{"formula": "bare Pnma-NiSi(010) (shortest cell edge along b)", "case": "surface Ni atom (bonded to 4 Si, and to As of the adsorbate; 0.2 Å above the adsorbate-free surface's top heavy atom) beside intact adsorbed AsH3, areal coverage of 0.89 per square nanometer", "xc": "r2SCAN ΔSCF on r2SCAN+rVV10 geometries", "remark": "its lab check passed, but had no case like this; the thin slab distorts; the surface is metastable, as it has a lower form; its calibration, in a metal, may not carry over; at best metastable, as a reacted form is lower", "Ni 2p3/2 core-level binding energy relative to E_F (calibrated against one experimental peak) [eV]": 853.19}
{"formula": "pristine NiAl (110) facet", "case": "surface Ni atom (bonded to 6 Al and 3 Ni, and to C of the adsorbate; level with the adsorbate-free surface's top heavy atom) beside intact adsorbed acetone, areal coverage of 1.08 per square nanometer", "xc": "RPBE ΔSCF on r2SCAN+rVV10 geometries", "remark": "its lab check passed, but had no case like this", "Ni 2p3/2 core-level binding energy relative to E_F (calibrated against one experimental peak) [eV]": 852.88, "Ni 2p3/2 chemical shift referenced to the substrate's own Ni 2p3/2 line [eV]": 0.00}